Relaxed structures from a DFT study of the reaction O-H* + SnMe(NMe2)3 → O-Sn(NMe2)3* + CH4 (first ligand exchange) on α-cristobalite SiO2(101) with 4.9 single silanols per nm²

They can include metastable forms, forms that only their symmetry keeps from distorting, and reference structures, such as a clean host or a free molecule. Many lattices were held, and may come from another functional. Learned potentials proposed many of the starting structures, and made any amorphous part.

A slab (7 C, 37 H, 3 N, 64 O, 32 Si and 1 Sn atoms), relaxed in r2SCAN+rVV10 with the first 40 atoms held:
144
Lattice="12.8567 0 0 -2.0524 12.6918 0 0 0 27.5" pbc="T T F"
H 7.08 2.814 6
H 3.353 5.987 6
H -0.375 9.16 6
H 8.755 12.333 6
H 1.73 0.184 6.474
H 10.859 3.357 6.474
H 7.132 6.53 6.474
H 3.405 9.703 6.474
O 5.86 1.102 7.332
O 2.133 4.275 7.332
O 11.262 7.448 7.332
O 7.535 10.621 7.332
Si 6.589 2.542 7.355
Si 2.862 5.715 7.355
Si -0.866 8.888 7.355
Si 8.264 12.061 7.355
Si 2.254 0.295 7.843
O 9.267 0.518 7.773
Si 11.383 3.467 7.843
O 5.539 3.691 7.773
Si 7.656 6.64 7.843
O 1.812 6.864 7.773
Si 3.929 9.813 7.843
O 10.941 10.037 7.773
O 0 2.816 7.898
O 9.129 5.989 7.898
O 5.402 9.162 7.898
O 1.675 12.335 7.898
Si 5.232 0.017 8.345
O 2.383 1.84 8.29
Si 1.505 3.19 8.345
O 11.512 5.013 8.29
Si 10.634 6.363 8.345
O 7.785 8.186 8.29
Si 6.907 9.536 8.345
O 4.058 11.358 8.29
O 7.806 2.577 8.414
O 4.078 5.75 8.414
O 0.351 8.923 8.414
O 9.481 12.096 8.414
Si 9.1 1.717 8.849
O 10.406 2.67 8.867
Si 5.38 4.892 8.854
O 6.68 5.851 8.866
Si 1.652 8.066 8.854
O 2.955 9.021 8.866
Si 10.781 11.241 8.857
O -0.77 12.19 8.865
O 5.269 0.656 9.822
O 1.52 3.837 9.824
O 10.656 6.99 9.831
O 6.935 10.169 9.827
O 8.841 1.127 10.329
O 5.208 4.32 10.358
O 1.464 7.507 10.359
O 10.592 10.691 10.368
O 0.065 2.145 11.174
O 9.19 5.32 11.247
O 5.472 8.495 11.233
O 1.759 11.671 11.23
Si 4.593 0.4 11.255
Si 0.843 3.564 11.267
Si 9.99 6.731 11.274
Si 6.258 9.913 11.262
O 3.564 1.6 11.574
O -0.157 4.779 11.628
O 8.981 7.951 11.607
O 5.231 11.114 11.595
Si 9.376 1.309 11.845
Si 5.667 4.523 11.9
Si 1.923 7.708 11.899
Si 11.047 10.908 11.91
O 10.845 0.67 11.974
O 9.5 2.872 12.232
O 7.135 3.919 12.181
O 3.397 7.105 12.162
O -0.335 10.298 12.164
Si 12.353 1.154 12.341
O 5.769 6.088 12.29
O 2.03 9.271 12.303
O -1.7 12.461 12.334
O 5.75 0.424 12.387
O 2.021 3.574 12.381
Si 8.699 4.262 12.384
O 11.137 6.733 12.411
Si 4.948 7.473 12.383
O 7.41 9.926 12.399
Si 1.215 10.661 12.382
Si 3.343 2.717 12.726
Si 8.745 9.077 12.747
Si 5.012 12.24 12.74
O 8.348 0.527 12.833
O 4.599 3.737 12.83
Si -0.385 5.89 12.79
O 0.878 6.913 12.841
O 10 10.092 12.844
O 12.445 1.972 13.701
O 5.183 8.175 13.842
O 1.449 11.388 13.834
O 8.979 4.914 13.854
H 3.163 1.004 14.127
H 2.372 11.39 14.136
O 3.127 1.97 14.16
H 9.902 4.867 14.151
O -0.709 5.24 14.228
H 6.097 8.146 14.162
O 8.408 8.356 14.173
O 4.648 11.51 14.156
H 8.796 7.485 14.322
H 4.969 10.607 14.274
H -0.022 1.726 14.615
H -0.031 4.766 14.784
H 2.046 6.008 14.935
H 2.897 4.461 14.966
H 10.759 12.127 15.388
C 2.345 5.174 15.581
H 11.034 1.045 15.848
H -0.422 12.532 15.769
N 0.231 1.381 16.135
C -1.455 12.656 16.105
N 1.154 4.544 16.166
H 3.032 5.575 16.343
H 0.016 6.296 16.403
C 11.693 1.573 16.548
H 11.435 2.635 16.504
H 4.198 2.718 16.454
H 3.69 1.059 16.813
Sn 1.544 2.704 17.045
C 0.454 5.506 17.025
C 3.598 2.101 17.12
H -1.568 12.157 17.079
H 11.484 1.207 17.561
H -0.35 5.016 17.578
H 1.125 5.993 17.749
H 3.935 2.208 18.153
H 0.149 0.823 18.961
N 0.792 2.833 18.962
H 1.641 4.722 19.362
C 0.638 1.545 19.619
C 1.484 3.756 19.846
H 1.596 1.103 19.954
H 2.468 3.383 20.188
H 0.008 1.651 20.514
H 0.882 3.935 20.748

A slab (7 C, 37 H, 3 N, 64 O, 32 Si and 1 Sn atoms), relaxed in r2SCAN+rVV10 with the first 40 atoms held:
144
Lattice="12.8567 0 0 -2.0524 12.6918 0 0 0 27.5" pbc="T T F"
H 7.08 2.814 6
H 3.353 5.987 6
H -0.375 9.16 6
H 8.755 12.333 6
H 1.73 0.184 6.474
H 10.859 3.357 6.474
H 7.132 6.53 6.474
H 3.405 9.703 6.474
O 5.86 1.102 7.332
O 2.133 4.275 7.332
O 11.262 7.448 7.332
O 7.535 10.621 7.332
Si 6.589 2.542 7.355
Si 2.862 5.715 7.355
Si -0.866 8.888 7.355
Si 8.264 12.061 7.355
Si 2.254 0.295 7.843
O 9.267 0.518 7.773
Si 11.383 3.467 7.843
O 5.539 3.691 7.773
Si 7.656 6.64 7.843
O 1.812 6.864 7.773
Si 3.929 9.813 7.843
O 10.941 10.037 7.773
O 0 2.816 7.898
O 9.129 5.989 7.898
O 5.402 9.162 7.898
O 1.675 12.335 7.898
Si 5.232 0.017 8.345
O 2.383 1.84 8.29
Si 1.505 3.19 8.345
O 11.512 5.013 8.29
Si 10.634 6.363 8.345
O 7.785 8.186 8.29
Si 6.907 9.536 8.345
O 4.058 11.358 8.29
O 7.806 2.577 8.414
O 4.078 5.75 8.414
O 0.351 8.923 8.414
O 9.481 12.096 8.414
Si 9.099 1.718 8.848
Si 5.382 4.894 8.85
Si 1.652 8.065 8.848
O 10.408 2.668 8.869
O 6.681 5.853 8.865
O 2.953 9.023 8.866
Si 10.78 11.239 8.855
O -0.772 12.192 8.867
O 5.241 0.645 9.833
O 1.518 3.829 9.829
O 10.671 6.993 9.83
O 6.945 10.178 9.823
O 8.829 1.137 10.329
O 1.477 7.467 10.338
O 5.219 4.319 10.351
O 10.586 10.666 10.355
O 0.102 2.142 11.232
O 9.243 5.295 11.236
O 5.478 8.507 11.216
Si 4.61 0.421 11.299
Si 0.867 3.567 11.285
Si 10.016 6.719 11.274
Si 6.275 9.918 11.26
O 1.762 11.702 11.311
O 8.982 7.917 11.612
O 5.253 11.116 11.607
O 3.613 1.637 11.654
O -0.145 4.772 11.654
Si 9.398 1.3 11.834
O 10.865 0.646 11.904
Si 5.711 4.54 11.878
Si 1.959 7.689 11.866
Si 11.069 10.859 11.891
O 7.173 3.911 12.146
O 3.43 7.071 12.133
O -0.317 10.233 12.114
O 9.541 2.857 12.243
O 2.081 9.257 12.22
Si 12.363 1.096 12.33
O 5.837 6.109 12.25
O -1.68 12.414 12.312
O 5.799 0.435 12.398
O 2.048 3.601 12.395
Si 8.734 4.247 12.371
O 11.159 6.736 12.417
Si 4.975 7.468 12.357
O 7.43 9.91 12.394
Si 1.224 10.617 12.391
Si 8.756 9.051 12.745
O 8.393 0.52 12.842
Si 3.387 2.773 12.784
O 4.643 3.8 12.836
Si -0.355 5.908 12.798
O 0.913 6.921 12.827
O 10.024 10.051 12.837
Si 5.049 12.241 12.756
O 12.396 1.818 13.76
O 8.985 4.913 13.842
O 5.192 8.157 13.826
O 1.382 11.193 13.902
H 6.109 8.145 14.141
O 3.205 2.109 14.234
H 9.898 4.86 14.163
O 8.413 8.336 14.174
H 2.277 11.413 14.196
O 4.721 11.516 14.179
H 2.844 5.114 14.334
O -0.636 5.283 14.26
H 8.782 7.455 14.31
H 4.977 10.589 14.256
H 0.013 1.416 14.557
H 0.106 4.82 14.745
C 2.494 5.382 15.332
H 2.032 6.373 15.259
H -0.079 12.216 15.488
N 1.483 4.422 15.811
Sn 2.227 2.483 15.882
H -1.744 11.764 15.872
N 0.694 1.127 16.002
H 5.224 2.534 15.989
H 3.361 5.462 16.006
C -0.918 12.429 16.154
H 2.919 10.397 16.343
H 11.584 0.731 16.588
H 12.012 2.44 16.582
H 2.419 12.089 16.605
C 12.385 1.442 16.825
H 0.497 5.826 17.019
C 5.009 2.403 17.053
C 0.995 4.855 17.128
C 2.608 11.13 17.087
N 3.628 2.001 17.246
H -0.623 12.188 17.185
H 5.679 1.617 17.43
H 0.263 4.148 17.526
H 5.262 3.338 17.58
H 1.694 10.785 17.571
H 3.397 11.247 17.83
H 12.581 1.379 17.906
H 1.803 4.974 17.867
C 3.266 1.791 18.631
H 2.217 1.49 18.717
H 3.875 0.981 19.058
H 3.415 2.684 19.261

A slab (7 C, 37 H, 3 N, 64 O, 32 Si and 1 Sn atoms), relaxed in r2SCAN+rVV10 with the first 40 atoms held:
144
Lattice="12.8567 0 0 -2.0524 12.6918 0 0 0 27.5" pbc="T T F"
H 7.08 2.814 6
H 3.353 5.987 6
H -0.375 9.16 6
H 8.755 12.333 6
H 1.73 0.184 6.474
H 10.859 3.357 6.474
H 7.132 6.53 6.474
H 3.405 9.703 6.474
O 5.86 1.102 7.332
O 2.133 4.275 7.332
O 11.262 7.448 7.332
O 7.535 10.621 7.332
Si 6.589 2.542 7.355
Si 2.862 5.715 7.355
Si -0.866 8.888 7.355
Si 8.264 12.061 7.355
Si 2.254 0.295 7.843
O 9.267 0.518 7.773
Si 11.383 3.467 7.843
O 5.539 3.691 7.773
Si 7.656 6.64 7.843
O 1.812 6.864 7.773
Si 3.929 9.813 7.843
O 10.941 10.037 7.773
O 0 2.816 7.898
O 9.129 5.989 7.898
O 5.402 9.162 7.898
O 1.675 12.335 7.898
Si 5.232 0.017 8.345
O 2.383 1.84 8.29
Si 1.505 3.19 8.345
O 11.512 5.013 8.29
Si 10.634 6.363 8.345
O 7.785 8.186 8.29
Si 6.907 9.536 8.345
O 4.058 11.358 8.29
O 7.806 2.577 8.414
O 4.078 5.75 8.414
O 0.351 8.923 8.414
O 9.481 12.096 8.414
Si 10.774 11.237 8.85
Si 9.106 1.721 8.85
O 10.408 2.678 8.864
Si 5.375 4.89 8.858
O 6.681 5.844 8.866
Si 1.651 8.071 8.862
O 2.962 9.013 8.863
O -0.776 12.187 8.866
O 5.298 0.631 9.829
O 1.545 3.826 9.826
O 10.671 6.998 9.825
O 6.93 10.162 9.831
O 10.498 10.669 10.336
O 8.921 1.159 10.353
O 5.161 4.327 10.36
O 1.449 7.563 10.387
O 0.069 2.133 11.19
O 9.16 5.33 11.191
Si 9.975 6.73 11.247
O 5.483 8.481 11.249
O 1.763 11.625 11.192
Si 4.599 0.344 11.254
Si 0.873 3.541 11.258
Si 6.257 9.909 11.269
O 3.578 1.573 11.52
O -0.141 4.756 11.594
O 8.964 7.943 11.58
O 5.243 11.114 11.608
Si 9.373 1.376 11.892
Si 5.599 4.499 11.911
Si 1.878 7.779 11.938
Si 11.031 10.849 11.853
O -0.362 10.211 11.98
O 7.093 3.932 12.142
O 10.846 0.777 12.158
O 3.354 7.169 12.188
O 9.48 2.944 12.281
O 5.679 6.062 12.33
O -1.714 12.409 12.266
O 5.738 0.375 12.408
Si 12.405 1.119 12.352
O 2.014 3.513 12.403
Si 8.637 4.317 12.352
O 11.118 6.705 12.394
Si 4.913 7.481 12.399
O 1.951 9.308 12.438
O 7.418 9.918 12.4
Si 1.13 10.735 12.42
Si 3.333 2.617 12.729
Si -0.392 5.871 12.737
Si 8.74 9.054 12.736
O 8.316 0.594 12.823
O 4.578 3.658 12.845
O 0.84 6.912 12.846
O 10.005 10.056 12.842
Si 5.028 12.239 12.764
O -0.181 1.844 13.795
O 8.866 5.061 13.796
O 1.164 11.553 13.771
O 5.166 8.195 13.854
H 3.169 0.798 14.015
H 0.742 1.799 14.094
O 3.011 1.77 14.081
H 9.768 4.998 14.143
O 8.433 8.286 14.149
H -0.43 4.195 14.215
O -0.697 5.123 14.159
H 8.624 7.337 14.16
H 6.086 8.184 14.16
H -0.71 8.761 14.239
H 4.967 10.542 14.177
O 4.89 11.504 14.208
H 1.432 10.887 15.026
H 2.031 8.548 15.146
C -1.017 8.389 15.217
H 10.751 8.347 15.256
H -0.648 12.356 15.281
H -0.593 7.4 15.39
H 3.445 9.574 15.416
H 10.454 12.157 15.465
C 2.49 9.258 15.839
N 1.605 10.424 16.02
C -1.471 12.4 16.003
H 0.489 0.744 16.357
H 3.145 11.812 16.375
Sn -0.335 9.747 16.704
H 2.671 8.762 16.798
C 2.232 11.458 16.864
H 1.54 12.292 16.988
N -1.218 11.516 17.135
H 9.561 11.212 17.563
H -0.095 6.924 17.757
H 2.48 11.049 17.848
C 10.51 11.485 18.054
N -0.008 8.893 18.492
H 10.372 12.481 18.498
C 0.216 7.473 18.65
H 1.276 7.233 18.839
H 10.69 10.778 18.868
H -0.364 7.076 19.497
H 0.214 10.738 19.471
C 0.38 9.672 19.649
H 1.443 9.533 19.908
H -0.21 9.383 20.532

A slab (7 C, 37 H, 3 N, 64 O, 32 Si and 1 Sn atoms), relaxed in r2SCAN+rVV10 with the first 40 atoms held:
144
Lattice="12.8567 0 0 -2.0524 12.6918 0 0 0 27.5" pbc="T T F"
H 7.08 2.814 6
H 3.353 5.987 6
H -0.375 9.16 6
H 8.755 12.333 6
H 1.73 0.184 6.474
H 10.859 3.357 6.474
H 7.132 6.53 6.474
H 3.405 9.703 6.474
O 5.86 1.102 7.332
O 2.133 4.275 7.332
O 11.262 7.448 7.332
O 7.535 10.621 7.332
Si 6.589 2.542 7.355
Si 2.862 5.715 7.355
Si -0.866 8.888 7.355
Si 8.264 12.061 7.355
Si 2.254 0.295 7.843
O 9.267 0.518 7.773
Si 11.383 3.467 7.843
O 5.539 3.691 7.773
Si 7.656 6.64 7.843
O 1.812 6.864 7.773
Si 3.929 9.813 7.843
O 10.941 10.037 7.773
O 0 2.816 7.898
O 9.129 5.989 7.898
O 5.402 9.162 7.898
O 1.675 12.335 7.898
Si 5.232 0.017 8.345
O 2.383 1.84 8.29
Si 1.505 3.19 8.345
O 11.512 5.013 8.29
Si 10.634 6.363 8.345
O 7.785 8.186 8.29
Si 6.907 9.536 8.345
O 4.058 11.358 8.29
O 7.806 2.577 8.414
O 4.078 5.75 8.414
O 0.351 8.923 8.414
O 9.481 12.096 8.414
Si 10.774 11.238 8.85
Si 9.106 1.722 8.851
O 10.407 2.678 8.864
Si 5.37 4.889 8.853
O 6.681 5.838 8.868
Si 1.653 8.071 8.861
O 2.962 9.016 8.862
O -0.775 12.188 8.866
O 5.31 0.631 9.828
O 1.539 3.824 9.828
O 10.679 6.969 9.839
O 6.938 10.162 9.83
O 5.108 4.314 10.341
O 10.504 10.669 10.337
O 8.918 1.173 10.358
O 1.475 7.559 10.385
O 0.073 2.136 11.202
O 5.536 8.443 11.244
O 1.769 11.619 11.174
Si 4.61 0.333 11.25
Si 0.884 3.541 11.27
O 9.173 5.332 11.253
Si 10.019 6.717 11.283
Si 6.28 9.886 11.27
O 3.587 1.556 11.521
O -0.12 4.754 11.632
O 9.013 7.94 11.601
O 5.247 11.073 11.62
Si 11.047 10.85 11.85
Si 9.373 1.363 11.899
Si 5.592 4.455 11.876
Si 1.918 7.787 11.931
O 7.081 3.841 12.011
O -0.347 10.206 11.97
O 10.85 0.77 12.146
O 3.394 7.173 12.187
O 9.457 2.922 12.342
Si 8.594 4.285 12.339
O 5.706 6.011 12.311
O -1.699 12.411 12.262
O 5.747 0.349 12.408
Si 12.408 1.114 12.355
O 2.034 3.494 12.406
O 11.158 6.684 12.427
Si 4.962 7.443 12.392
O 1.99 9.319 12.419
O 7.442 9.912 12.4
Si 1.145 10.73 12.408
Si 3.343 2.592 12.737
Si 8.769 9.057 12.745
O 8.326 0.557 12.821
O 4.597 3.625 12.849
Si -0.333 5.877 12.782
O 0.877 6.946 12.847
O 10.025 10.068 12.849
Si 5.032 12.208 12.763
O -0.206 1.824 13.81
O 8.718 5.072 13.773
O 5.252 8.137 13.85
O 1.176 11.539 13.764
H 3.157 0.764 14.013
O 3.032 1.742 14.088
H 0.716 1.814 14.113
H 6.182 8.126 14.126
H -0.52 4.213 14.247
O -0.465 5.177 14.242
H 8.723 7.366 14.194
O 8.446 8.293 14.158
H -0.668 8.883 14.217
H 5.09 10.547 14.217
O 4.884 11.489 14.215
H 8.633 4.544 14.571
H 1.556 10.819 14.974
H -1.225 12.002 15.098
H 2.098 8.432 15.155
C -1.013 8.538 15.191
H 10.758 8.629 15.238
H 3.551 9.429 15.248
H -0.712 7.501 15.342
C 2.628 9.167 15.766
N 1.784 10.36 15.956
H 1.49 0.569 16.147
C -1.314 12.454 16.091
H 12.603 0.226 16.161
H 3.351 11.745 16.192
H 2.875 8.718 16.733
Sn -0.173 9.758 16.704
C 2.463 11.41 16.736
H 1.784 12.257 16.861
N -1.146 11.458 17.134
H -0.478 6.928 17.703
H 2.757 11.033 17.718
H 1.196 6.91 18.288
N 0.183 8.788 18.443
C 0.193 7.336 18.462
C -1.218 12.002 18.472
H 10.686 12.533 18.605
H 1.641 0.032 18.692
H -1.179 11.203 19.216
H 2.119 9.034 19.314
H -0.153 6.97 19.439
C 1.069 9.354 19.44
H 1.046 10.447 19.414
H 0.757 9.042 20.447

A slab (7 C, 37 H, 3 N, 64 O, 32 Si and 1 Sn atoms), relaxed in r2SCAN+rVV10 with the first 40 atoms held:
144
Lattice="12.8567 0 0 -2.0524 12.6918 0 0 0 27.5" pbc="T T F"
H 7.08 2.814 6
H 3.353 5.987 6
H -0.375 9.16 6
H 8.755 12.333 6
H 1.73 0.184 6.474
H 10.859 3.357 6.474
H 7.132 6.53 6.474
H 3.405 9.703 6.474
O 5.86 1.102 7.332
O 2.133 4.275 7.332
O 11.262 7.448 7.332
O 7.535 10.621 7.332
Si 6.589 2.542 7.355
Si 2.862 5.715 7.355
Si -0.866 8.888 7.355
Si 8.264 12.061 7.355
Si 2.254 0.295 7.843
O 9.267 0.518 7.773
Si 11.383 3.467 7.843
O 5.539 3.691 7.773
Si 7.656 6.64 7.843
O 1.812 6.864 7.773
Si 3.929 9.813 7.843
O 10.941 10.037 7.773
O 0 2.816 7.898
O 9.129 5.989 7.898
O 5.402 9.162 7.898
O 1.675 12.335 7.898
Si 5.232 0.017 8.345
O 2.383 1.84 8.29
Si 1.505 3.19 8.345
O 11.512 5.013 8.29
Si 10.634 6.363 8.345
O 7.785 8.186 8.29
Si 6.907 9.536 8.345
O 4.058 11.358 8.29
O 7.806 2.577 8.414
O 4.078 5.75 8.414
O 0.351 8.923 8.414
O 9.481 12.096 8.414
Si 9.105 1.719 8.851
O 10.406 2.677 8.865
Si 5.376 4.891 8.859
O 6.681 5.844 8.867
Si 1.65 8.073 8.865
O 2.965 9.01 8.862
Si 10.776 11.237 8.85
O -0.778 12.192 8.864
O 5.308 0.647 9.822
O 1.522 3.824 9.828
O 10.64 6.986 9.834
O 6.954 10.169 9.821
O 8.914 1.138 10.347
O 10.529 10.654 10.334
O 5.17 4.338 10.369
O 1.443 7.592 10.398
O 1.749 11.637 11.137
Si 4.581 0.355 11.232
O 0.005 2.185 11.225
O 9.15 5.329 11.247
O 5.486 8.478 11.216
Si 6.245 9.915 11.235
Si 0.841 3.575 11.265
Si 9.95 6.742 11.265
O 3.571 1.594 11.488
O 5.204 11.113 11.519
O -0.135 4.819 11.602
O 8.936 7.956 11.597
Si 9.355 1.335 11.891
Si 5.579 4.511 11.928
Si 11.039 10.864 11.858
Si 1.865 7.829 11.95
O -0.351 10.251 12.042
O 10.83 0.76 12.177
O 7.068 3.949 12.201
O 3.34 7.203 12.192
O -1.712 12.436 12.223
O 9.423 2.902 12.285
O 5.721 0.374 12.397
Si 12.386 1.127 12.368
O 1.989 3.523 12.403
Si 8.626 4.3 12.393
O 5.648 6.075 12.352
O 11.098 6.749 12.406
Si 4.9 7.502 12.38
O 1.977 9.361 12.44
O 7.385 9.953 12.387
Si 1.15 10.787 12.422
Si 3.302 2.616 12.712
Si -0.404 5.93 12.749
Si 8.714 9.094 12.731
Si 4.992 12.202 12.71
O 8.317 0.499 12.81
O 4.544 3.664 12.845
O 9.984 10.086 12.824
O 0.821 6.977 12.861
O 1.269 11.684 13.716
O -0.196 1.796 13.834
O 5.169 8.271 13.814
H 3.1 0.739 13.917
O 8.889 4.983 13.856
H 4.861 10.308 13.892
O 2.977 1.727 14.036
H 0.727 1.734 14.128
H 6.095 8.258 14.109
O 4.796 11.267 14.057
H 9.812 4.972 14.15
O -0.733 5.182 14.164
O 8.347 8.378 14.155
H -0.374 4.294 14.283
H 8.714 7.499 14.311
H 6.291 2.676 14.57
H 2.211 11.485 14.916
H 8.635 2.188 15.008
H 5.036 1.684 15.303
H 3.185 9.329 15.287
C 6.05 2.064 15.449
N 7.013 0.981 15.549
H 1.458 9.435 15.666
H 9.088 0.661 15.769
C 8.358 1.477 15.798
H 6.739 10.553 15.87
N 2.524 11.238 15.923
C 2.457 9.76 15.975
H 6.049 2.738 16.323
H 5.489 9.406 16.386
H 0.499 11.489 16.428
Sn 4.526 11.938 16.498
C 5.96 10.364 16.61
H 3.562 0.233 16.688
H 8.459 2.001 16.764
C 1.475 11.837 16.777
H 2.655 9.403 16.99
H 6.395 10.336 17.609
H 1.624 11.557 17.821
H 5.76 1.698 18.172
N 4.152 12.362 18.469
C 5.612 0.911 18.914
H 4.526 0.829 19.106
H 4.454 10.371 19.075
C 3.983 11.295 19.427
H 2.923 11.066 19.644
H 6.077 1.248 19.853
H 4.451 11.554 20.39

A slab (7 C, 37 H, 3 N, 64 O, 32 Si and 1 Sn atoms), relaxed in r2SCAN+rVV10 with the first 40 atoms held:
144
Lattice="12.8567 0 0 -2.0524 12.6918 0 0 0 27.5" pbc="T T F"
H 7.08 2.814 6
H 3.353 5.987 6
H -0.375 9.16 6
H 8.755 12.333 6
H 1.73 0.184 6.474
H 10.859 3.357 6.474
H 7.132 6.53 6.474
H 3.405 9.703 6.474
O 5.86 1.102 7.332
O 2.133 4.275 7.332
O 11.262 7.448 7.332
O 7.535 10.621 7.332
Si 6.589 2.542 7.355
Si 2.862 5.715 7.355
Si -0.866 8.888 7.355
Si 8.264 12.061 7.355
Si 2.254 0.294 7.843
O 9.266 0.518 7.774
Si 11.383 3.467 7.843
O 5.539 3.691 7.774
Si 7.656 6.64 7.843
O 1.812 6.864 7.774
Si 3.929 9.813 7.843
O 10.942 10.037 7.774
O 0 2.816 7.898
O 9.129 5.989 7.898
O 5.402 9.162 7.898
O 1.675 12.335 7.898
Si 5.232 0.017 8.345
O 2.383 1.84 8.29
Si 1.505 3.19 8.345
O 11.512 5.013 8.29
Si 10.634 6.363 8.345
O 7.785 8.186 8.29
Si 6.907 9.536 8.345
O 4.058 11.358 8.29
O 7.806 2.577 8.414
O 4.078 5.75 8.414
O 0.351 8.923 8.414
O 9.48 12.096 8.414
Si 9.101 1.72 8.848
Si 10.776 11.241 8.847
O 10.41 2.669 8.868
Si 5.379 4.892 8.854
O 6.682 5.849 8.866
Si 1.649 8.068 8.863
O 2.958 9.015 8.867
O -0.771 12.187 8.87
O 5.292 0.631 9.833
O 1.555 3.792 9.842
O 10.682 7.001 9.825
O 6.93 10.161 9.833
O 8.86 1.151 10.338
O 10.517 10.682 10.339
O 5.197 4.322 10.355
O 1.439 7.545 10.382
O 9.259 5.265 11.187
O 5.482 8.477 11.242
O 1.81 11.622 11.236
Si 4.641 0.353 11.279
O 0.127 2.104 11.275
Si 0.925 3.513 11.3
Si 10.018 6.693 11.256
Si 6.271 9.893 11.277
O 3.615 1.561 11.59
O -0.095 4.727 11.624
O 8.964 7.864 11.608
O 5.263 11.096 11.642
Si 9.402 1.322 11.85
Si 5.677 4.514 11.892
Si 1.903 7.719 11.928
Si 11.037 10.835 11.859
O 10.866 0.664 11.975
O -0.345 10.2 11.982
O 7.163 3.924 12.119
O 3.38 7.102 12.128
O 9.542 2.878 12.273
Si 8.717 4.263 12.348
O 5.759 6.077 12.297
O 5.79 0.363 12.416
Si 12.379 1.082 12.383
O 2.08 3.513 12.431
O 11.166 6.699 12.396
Si 4.927 7.458 12.382
O 1.987 9.262 12.413
O 7.44 9.871 12.4
Si 1.16 10.662 12.375
O -1.714 12.368 12.36
Si 8.754 8.998 12.741
O 8.384 0.557 12.842
Si 3.417 2.656 12.772
O 4.652 3.703 12.836
Si -0.362 5.844 12.761
O 10.027 9.995 12.815
Si 5.078 12.227 12.795
O 0.875 6.882 12.867
O 12.487 1.808 13.82
O 8.954 4.988 13.797
O 5.096 8.155 13.848
O 1.224 11.495 13.756
H 3.335 0.91 14.11
H 9.869 4.96 14.116
O 3.269 1.877 14.187
H -0.415 4.172 14.234
O -0.701 5.096 14.173
H 8.68 7.347 14.239
H 6.001 8.253 14.171
O 8.484 8.292 14.187
H 4.567 10.683 14.309
O 4.986 11.549 14.263
H 12.428 1.195 14.636
H 0.622 11.236 14.555
H 8.313 12.518 14.814
H -0.262 8.922 14.869
H 9.512 11.223 14.863
H 11.077 9.817 14.963
C -0.879 9.56 15.518
C 9.036 12.001 15.459
N 12.086 0.272 15.945
N -0.119 10.765 15.878
H 1.679 9.686 16.062
H 10.661 1.8 16.156
H 8.466 11.532 16.273
H 2.406 1.721 16.367
H -1.161 8.962 16.397
C 1.067 10.375 16.658
C 11.424 1.299 16.764
H 1.682 11.25 16.884
Sn -1.143 12.255 16.948
H 12.146 2.056 17.083
C 2.204 1.214 17.313
H 0.807 9.866 17.598
H 3.145 0.871 17.744
H 10.935 0.881 17.654
H 9.676 10.154 17.777
H 1.723 1.902 18.009
C 10.243 10.257 18.706
N -1.82 11.47 18.702
H 10.853 9.345 18.829
H 9.519 10.275 19.535
C -1.026 11.611 19.905
H -0.428 12.526 19.873
H -0.339 10.762 20.074
H -1.681 11.677 20.788
